DFT results

Q: What does B3PW91 give for rhombohedral BiInNa2I6 (R3) ((0001)-plane biaxial strain: +0.5%)?
A: The calculated smallest direct gap is 2.693 eV.